First-principles data

Task: estimate the r²SCAN ΔSCF on r²SCAN+rVV10 geometries result for a Si atom (bonded to 4 F, and to O of the surface) of intact adsorbed SiF4 on OH-terminated amorphous InGaZnO4 (6.9 OH nm⁻²) (surface concentration Γ = 0.86 nm⁻²) (remark: not checked against measurements; one small patch, and a learned potential made the glass; the surface is metastable, as it has a lower form; a bond of the surface opens).
Answer: core-level Si 2p3/2 binding-energy shift (relative to Si bonded to 4 F in gaseous SiF4) -3.25 eV, initial-state part of the Si 2p3/2 shift (relative to Si bonded to 4 F in gaseous SiF4) -1.30 eV and final-state (screening) part of the Si 2p3/2 shift (relative to Si bonded to 4 F in gaseous SiF4) -1.95 eV

Task: estimate the RPBE on r²SCAN geometries result for V on Ru's site at the top of the slip by 1/3[1-100] on (0001) in ruthenium metal (Ru) (P6_3/mmc) (remark: not checked against measurements; the reference site may not be converged).
Answer: segregation energy (on the site nearest the fault plane, negative if bound) -0.106 eV

Task: estimate the LAK on r²SCAN geometries result for an O atom (bonded to 2 In and 1 Ga; 3.10 Å from the defect) at interstitial H (charge -1; as H on metal; nearest metals Ga at 1.6 Å, In at 1.9 Å, Ga at 2.7 Å, In at 2.9 Å and Ga at 3.0 Å) in non-crystalline In-Ga oxide of metal composition In:Ga = 1:1 (remark: such values missed their lab check; a learned potential made the glass; usually not the lowest form at this charge).
Answer: quadrupole coupling C_Q of ¹⁷O 4.60 MHz

Task: estimate the rev-vdW-DF2//r²SCAN+rVV10 result for the reaction Hf* + 2 Zn(CH3)2(g) → [2 Zn in Hf's place]* + Hf(CH3)4(g) at a top Hf atom (originally bonded to 6 O) on HfO2(-111) (monoclinic phase, bare surface) (1.31 nm² supercell) (remark: not checked against measurements).
Answer: reaction energy of the conversion 5.06 eV

Q: What does HSE06-D3//r²SCAN+rVV10 give for Ta(NtBu)(NEt2)3 adsorbed on Si(100)-(2×1), with one H on each dimer atom (coverage 0.42 per nm², intact) (remark: not checked against measurements)?
A: The adsorption energy (negative if bound) is -0.93 eV.

Q: What does r²SCAN-D4//ωB97X-D3(BJ) give for the gas-phase electron–YF2 collision process yielding the YF⁺ fragment ion, a neutral F atom and 2 free electrons (remark: not checked against measurements)?
A: The thermochemical threshold energy at 0 K is 12.92 eV.

Q: What does scalar-relativistic Hartree-Fock give for a two-atom system of uncharged Ge and Hf in free space (lowest-energy state found, with respect to the isolated atoms) (remark: not checked against measurements)?
A: The interaction energy (0.35 Å apart) is 8030.5 eV, the interaction energy (0.4 Å apart) is 5419.5 eV, the interaction energy (0.45 Å apart) is 3794.5 eV, the interaction energy (0.5 Å apart) is 2728.0 eV, the interaction energy (0.6 Å apart) is 1459.1 eV and the interaction energy (0.7 Å apart) is 798.3 eV.

Task: estimate the harmonic transition-state theory on r²SCAN+rVV10//rev-vdW-DF2 result for the conversion of adsorbed CH2NC and adsorbed oxygen into adsorbed CHNC and adsorbed OH on Mo(111) (remark: the same calculation in rev-vdW-DF2 missed its lab check on barriers).
Answer: log10 of the forward rate constant in s⁻¹ (200 °C, per site at unit coverages) 2.4, log10 of the forward rate constant in s⁻¹ (300 °C, per site at unit coverages) 4.2, log10 of the forward rate constant in s⁻¹ (400 °C, per site at unit coverages) 5.5 and log10 of the backward rate constant in s⁻¹ (300 °C, per site at unit coverages) 6.1

Q: What does dielectric-dependent range-separated hybrid r²SCAN give for Se-substitutional Ga in freestanding ML 2H-WSe2 (remark: such values missed their lab check)?
A: The transition level above valence band (-1/-2) is 2.76 eV, the transition level below conduction band (-1/-2) is -0.19 eV and the transition level relative to the vacuum level (-1/-2) is -3.00 eV.

Task: estimate the r²SCAN+rVV10 result for V(NMe2)4 adsorbed on hydroxylated α-Al2O3(0001), with 15.3 bridging OH per nm² (non-dissociative adsorption, θ = 0.73 nm⁻²).
Answer: net Bader charge on the adsorbate 0.01 e, vacuum level shift on adsorption -0.08 eV and magnitude of the adsorbate's Hirshfeld spin moment 1.02 μB

Task: estimate the r²SCAN on r²SCAN+rVV10 geometries result for a Cl atom (bonded to Sn; 1.4 Å above the adsorbate-free surface's top heavy atom; one of 3 alike) of intact adsorbed SnCl4 on α-cristobalite SiO2(101) with 4.9 single silanols per nm² (coverage 0.61 per nm²).
Answer: Bader charge of Cl (ground state) -0.54 e, Bader charge of Cl (with the core hole, counting its charge) 0.11 e, adsorbate's gain of Bader electrons with the core hole (which overstates the charge transfer) 0.09 and range of the initial-state Cl 2p3/2 shifts over the like atoms (highest less lowest) 0.21 eV

Q: What does scalar-relativistic ωB97M-V give for a two-atom system of uncharged F and Ir in free space (lowest-energy state found, zero impact parameter, as a function of c.m. collision energy) (remark: not checked against measurements; lacks spin-orbit coupling, which matters here)?
A: The distance of closest approach (at 1 eV) is 1.433 Å, the distance of closest approach (at 3 eV) is 1.385 Å, the distance of closest approach (at 10 eV) is 1.278 Å, the distance of closest approach (at 30 eV) is 1.123 Å, the distance of closest approach (at 100 eV) is 0.907 Å and the distance of closest approach (at 300 eV) is 0.703 Å.